{"formula": "Ca4Ru4BC3", "sg": "I4mm", "xc": "DFT (LDA)", "remark": "doubtful: it includes the strain energy of another functional's geometry", "enthalpy of mixing ΔH_mix from the P4/nmm end members CaRuB and CaRuC [meV atom⁻¹]": -11.14}